First-principles data

Pt1 S2 Se2 Zr1, 2D slab
functional: HSE06@PBE
remark: doubtful
ionisation energy: 6.10 eV

Y4Te2Se [R-3m]
functional: PET-MAD-S 1.6 (machine-learned potential)
B_0: 57 GPa